According to HISS, missing O atom with H added, near the boundary of amorphous SiO2 on amorphous InGaZnO4 (model 2) (5.7 Å into the amorphous SiO2 from interface 1) (remark: one site in one model; the passivant doesn't stay bonded at the defect; its depth differs with its charge; the same calculation in HSE06 missed its lab check) has a transition level above valence band of amorphous InGaZnO4 (+3/+1) of 2.48 eV.
At the r²SCAN level, Al_Ga near the a-Al2O3/a-InGaZnO4 interface (2.2 Å into the amorphous InGaZnO4 from interface 1) (remark: one site in one model; includes a wider rearrangement of the stack; the same calculation in HSE06 missed its lab check) shows a transition level above valence band of amorphous InGaZnO4 (+2/0) of 0.44 eV.